DFT results

[harmonic transition-state theory on rev-vdW-DF2] the reaction O2* → 2 O* on Ru(0001) precovered with 2.5 acac per nm², 1.59 nm² cell, acac: acetylacetonate (remark: this method missed its lab check on clean surfaces' barriers; an adsorbed state may be short-lived; the barrier may be far too high, as the top wasn't joined to the reactant; no saddle, as the path falls straight to the products): log10 of the forward rate constant in s⁻¹ (200 °C) = 8.8, log10 of the forward rate constant in s⁻¹ (300 °C) = 9.5, log10 of the forward rate constant in s⁻¹ (400 °C) = 10.0
[rev-vdW-DF2] SiH3CH3* dissociation into SiH2CH3* + H* on ScSi(010) (Sc/Si termination, c < a < b setting) (remark: not checked against measurements; the program warned about an electronic state): reaction energy (each species adsorbed separately) = -0.19 eV